formula  case  theory  remark  C_Q (e²qQ/h) of ¹⁷O [MHz]
InGaZnO4 in a low-density amorphous state at 4.75 g/cm³  O atom (bonded to 1 In and 2 Ga; 3.58 Å from the defect) at interstitial H (charge +1; as a hydroxyl; nearest metals Zn at 2.4 Å, Ga at 2.5 Å, Ga at 2.6 Å, In at 2.8 Å and In at 3.0 Å)  HSE06 on r²SCAN geometries  such values missed their lab check; a learned potential made the glass; includes a lasting rearrangement of the glass  -5.96